a calculation of the electrons' pair interaction (RPA screening on LDA's bands) run on V5Al2C3 in R-3m finished: Coulomb parameter μ = 0.29
a calculation of the electrons' pair interaction (RPA screening on LDA's bands) run on RhNiBa2 in #160 finished: Coulomb parameter μ = 0.36